{"formula": "Mg3Ge2O5(OH)4", "sg": "P31m", "xc": "r2SCAN+rVV10", "m_h* (ab plane) [mₑ]": 3.0}
{"formula": "Y2PaMoO8", "sg": "Cmmm", "xc": "DFT (r2SCAN)", "E_hull [meV per atom]": 147, "atomization energy per atom [eV atom⁻¹]": 6.91, "density [g cm⁻³]": 6.23, "formation energy with SOC [eV atom⁻¹]": -3.340}
{"formula": "Rb2KPu3O12", "sg": "R-3m", "xc": "r2SCAN+U", "principal component of the electric field gradient at the rubidium site [×10²¹ V/m²]": -0.46, "rubidium electric field gradient (EFG) asymmetry parameter": 0.01, "absolute value of eQV_zz/h at the rubidium nucleus [MHz]": 1.50, "highest nuclear quadrupole resonance frequency of rubidium [MHz]": 0.750, "principal component of the electric field gradient at the potassium site [×10²¹ V/m²]": 0.21, "potassium electric field gradient (EFG) asymmetry parameter": 0.00}
{"formula": "Ti4WIr3", "sg": "P4/mmm", "xc": "DFT (r2SCAN)", "unscreened free-carrier plasma energy ħω_p [eV]": 4.19, "unscreened plasma energy (minimum over polarisation directions) [eV]": 2.21, "lowest volume plasmon energy E_p [eV]": 13.16, "solar absorptance α_s (opaque) [%]": 40, "visible light transmittance of a 10 nm film [%]": 19, "width of the hyperbolic region [eV]": 0.00}